Calculated properties

Calculations on the CHCHCHCHC/Ir(211) adsorption system with rev-vdW-DF2 yield a shortest bond from adsorbate C to surface Ir of 1.99 Å, a longest C-C bond length within the adsorbate of 1.47 Å and a longest C-H bond length within the adsorbate of 1.10 Å.